compound & functional & dielectric constant (electronic part) & zero-frequency dielectric constant \\
\hline
amorphous Sb38S62 & r2SCAN+rVV10 & 7.43 & 16.3 \\
a-Sb$_{0.11}$Se$_{0.89}$ & r2SCAN+rVV10 & 7.69 & 10.1 \\
a-Se$_{0.7}$Sb$_{0.3}$ & r2SCAN+rVV10 & 9.26 & 20.5 \\
a-Sb$_{0.27}$Se$_{0.73}$ & r2SCAN+rVV10 & 9.35 & 17.0 \\